First-principles data

1. FeB-type YCu (Pnma): DFT-r2SCAN stiffness coefficient c44 28.0 GPa, stiffness coefficient c55 16.0 GPa, stiffness coefficient c66 31.8 GPa
2. orthorhombic BaSrGe (Pnma, No. 62): DFT-r2SCAN average electron effective mass 0.19 m_0
3. Fr4AuBr3 (Cmmm): r2SCAN+rVV10 electron effective mass along a 0.43 m_0, electron effective mass along the c axis 0.45 m_0, effective mass of electrons along the crystallographic b axis 2.3 m_0
4. triclinic C24H12B2N4S4 (P-1, No. 2): r2SCAN+rVV10 E_hull 362 meV/atom, atomisation energy per atom 5.47 eV atom⁻¹, ρ_calc 1.52 g cm⁻³
5. monoclinic Zn4MnSe5 (Cm, No. 8): r2SCAN shifted to the HSE06 gap refractive index at 589 nm for light polarized at 29° to a 2.60, refractive index at 59° from [001] at a wavelength of 589 nm 2.61, n(589 nm) at 9° from the b axis 2.61
6. orthorhombic Rh4IrZn (Pmmm, No. 47): DFT-r2SCAN volume per atom 14 Å³/atom
7. SnSbAs2 (Cm): r2SCAN+rVV10 normalized first moment of the occupied Sb 5p projected density of states about EF -3.83 eV, 4s orbital population per As atom (occupied states) 1.7, normalized first moment of the occupied As 4s projected density of states about EF -10.93 eV, 4p orbital population per As atom (occupied states) 3.5, normalized first moment of the occupied As 4p projected density of states about EF -3.40 eV
8. monoclinic CaSnO3 (C2/c, No. 15): DFT-r2SCAN ΔHf -2.5 eV atom⁻¹
9. hexagonal BaPd2Si (P63/mmc, No. 194): DFT-r2SCAN spectral extent of optical hyperbolicity 1.08 eV, interband ε2 averaged over 800–2500 nm 6.0
10. monoclinic Li4Co3Ti3Sn2O16 (Cm, No. 8): r2SCAN+U magnetic moment 0.0 Bohr magnetons per atom
11. hexagonal LaNi4B (P6/mmm, No. 191): DFT-r2SCAN ρ × λ (worst axis) 32.4 ×10⁻¹⁶ Ω m²
12. Ca7Ga3N2 (Cmmm): DFT-r2SCAN (remark: metallic, and in good metals electrons carry most of the heat) Pugh's ratio B/G 1.38, longitudinal elastic wave velocity (vl) 5.57 km s⁻¹, S-wave velocity VS 3.38 km s⁻¹, Debye velocity 3.73 km s⁻¹, θD 390 K, minimum lattice thermal conductivity κ_min 0.85 W m⁻¹ K⁻¹
13. orthorhombic Hf3GeP2 (Immm, No. 71): DFT-r2SCAN 5d orbital population per Hf atom (occupied states) 3.1, normalized first moment of the occupied Hf 5d projected density of states about EF -3.79 eV, 4s orbital population per Ge atom (occupied states) 1.3, normalized first moment of the occupied Ge 4s projected density of states about EF -9.51 eV, 4p orbital population per Ge atom (occupied states) 3.1, normalized first moment of the occupied Ge 4p projected density of states about EF -3.16 eV
14. trigonal LiTlTiF6 (P312, No. 149): DFT-HSE06 computed minimum direct energy gap 4.95 eV, computed E_gap with SO coupling 4.89 eV, computed smallest same-k valence-to-conduction gap with SOC 4.94 eV
15. triclinic C23H24Cl2CoN5O2P (P1, No. 1): DFT-HSE06 computed energy gap 3.9 eV
16. orthorhombic Cs2LiInP2 (Ibam, No. 72): r2SCAN+rVV10 shifted to the HSE06 gap RI (long-wavelength limit) 2.58, electronic contribution to the dielectric constant 6.67, n(589 nm) 2.93, birefringence Δn at long wavelengths 0.153, birefringence (λ = 589 nm) 0.301, photon energy at which the direct absorption coefficient reaches 1 μm⁻¹ 2.20 eV